Calculated properties

C4H12F4O2Te2Pb2 in #2, at p = 4.5 GPa; rVV10; calculated band gap: 2.83 eV
Cs2Rb2Ag2PAs in Pm; r2SCAN; volume: 34.2 Å³ per atom
Sr2P2O2Se3 in #12; MACE-MPA-0 (machine-learned potential); volume: 22.4 Å³ per atom
AlNbF5 in #71, lattice fixed to that of VAlF5; r2SCAN (remark: doubtful: a missing or small moment may come from starting with too little spin, or none); ⟨dNN⟩: 1.804 Å; average of the 6 shortest interatomic distances from the Nb site: 2.151 Å
PtNiTe10 in #12; r2SCAN; density of states within about 0.4 eV of the Fermi energy: 0.379 states/eV per atom
AgPt3Cu2Al3 in Pmm2; PBEsol; density of states within about 0.2 eV of the Fermi energy: 0.414 states/eV per atom
AgCuNi12Ir2 in #65; PBEsol+DMFT; largest long-lived d-shell local moment in the paramagnetic state: 0.310 μ_B; largest instantaneous d-electron local moment: 1.046 μ_B; quasiparticle mass enhancement: 1.900
C4H16Cl6N2Pt in Immm; HSE06+D3; calculated band gap: 3.74 eV
alpha-SnSe in Pnma, +1.12% shear strain between [010] and [001]; vdW-DF2; CBM effective mass: 0.22 m₀
VTiSc2O6 in #146; HSE06 (remark: not the ground state); hole conductivity effective mass (directional harmonic mean): 4.490 m₀; largest local spin magnetic moment μ_spin: 2.223 μ_B
Li3Nb4 in #191; PBEsol (remark: without LO-TO splitting); highest optical phonon frequency at Γ: 586 1/cm
Ti2HfTe6 in #162, biaxially strained by -1.2% in the (0001) plane; r2SCAN+D3(BJ) (remark: doubtful: the average over energy may be far from the value at the Fermi level itself, and can even change the other way); density of states within about 0.2 eV of the Fermi energy: 0.393 states/eV per atom